First-principles data

## hexagonal CoNiAs (#189)
PBEsol+DMFT results
largest persistent d-electron local moment in the paramagnet: 0.284 μ_B
largest unscreened (instantaneous) d-shell local moment: 1.432 μ_B
quasiparticle mass enhancement: 1.554

## rhombohedral TaNb3Mo3Al (#146)
PBEsol+DMFT results
largest persistent d-electron local moment in the paramagnet: 0.105 μ_B
largest unscreened (instantaneous) d-shell local moment: 1.770 μ_B
quasiparticle mass enhancement: 1.092

## MnFe2Si (Fm-3m), +1.5% uniaxial strain along [001], other dimensions held
PBEsol+DMFT results
largest persistent d-electron local moment in the paramagnet: 2.692 μ_B
largest unscreened (instantaneous) d-shell local moment: 3.032 μ_B

## ZrNbFe2 (P4/mmm)
PBEsol+DMFT results
largest persistent d-electron local moment in the paramagnet: 0.711 μ_B
largest unscreened (instantaneous) d-shell local moment: 1.854 μ_B
quasiparticle mass enhancement: 2.049

## tetragonal RuAu (#129)
PBEsol+DMFT results
largest persistent d-electron local moment in the paramagnet: 0.183 μ_B
largest unscreened (instantaneous) d-shell local moment: 1.598 μ_B
quasiparticle mass enhancement: 1.210

## tetragonal ordered MnGe0.5Si0.5As2 (#82)
PBEsol+DMFT results
remark: not the ground state
largest persistent d-electron local moment in the paramagnet: 4.178 μ_B
largest unscreened (instantaneous) d-shell local moment: 4.246 μ_B

## CsCl-type RhIn (#221)
PBEsol+DMFT results
largest persistent d-electron local moment in the paramagnet: 0.093 μ_B
largest unscreened (instantaneous) d-shell local moment: 1.142 μ_B
quasiparticle mass enhancement: 1.140

## cubic Nb3CrC4 (#221), biaxial ε_∥ = -1%, (001) plane
PBEsol+DMFT results
largest persistent d-electron local moment in the paramagnet: 1.588 μ_B
largest unscreened (instantaneous) d-shell local moment: 2.407 μ_B

## MoN2 (P-6m2), at 8 GPa
PBEsol+DMFT results
largest persistent d-electron local moment in the paramagnet: 0.000 μ_B
largest unscreened (instantaneous) d-shell local moment: 1.659 μ_B

## trigonal SrCuO6I (#149), uniaxial strain ∥ [1-100]: +1.5%
PBEsol+DMFT results
largest persistent d-electron local moment in the paramagnet: 1.579 μ_B
largest unscreened (instantaneous) d-shell local moment: 1.669 μ_B

## rhombohedral BaCrF6 (#166), biaxial ε_∥ = +1%, (0001) plane
PBEsol+DMFT results
largest persistent d-electron local moment in the paramagnet: 1.952 μ_B
largest unscreened (instantaneous) d-shell local moment: 2.196 μ_B

## tetragonal LiFe2SiP (#107)
PBEsol+DMFT results
largest persistent d-electron local moment in the paramagnet: 0.294 μ_B
largest unscreened (instantaneous) d-shell local moment: 1.693 μ_B
quasiparticle mass enhancement: 1.460